Computed values

Q: What does optB88-vdW on rev-vdW-DF2 geometries give for an ordered monolayer of the thiol C6H6S (R-SH → RS* + ½ H2, R = phenyl) on clean Cu(100) (5.26 molecules per nm², 2 per cell) (remark: this kind of calculation missed its lab check; without the metal adatoms that real thiolates bind; such changes were mostly too negative; noisy by about 0.05 eV)?
A: The Φ_coated − Φ_uncoated is -1.58 eV.